1. gallium(III) nitride, (F_{i} + F_{i}) complex, charge -1, spin 1/2, about Cs symmetry, nucleus: Ga with 4 N at 1.92 to 1.95 Å, 4.02 Å from the atom with the most spin, mean of 2 alike: DD-PBE0 on HSE06 geometries (remark: the isotropic part lacks core polarization) isotropic hf interaction constant a of ⁶⁹Ga -3.09 MHz, Ga-69 dipolar hyperfine constant A_dip (A∥ = A_iso + 2A_dip) 1.05 MHz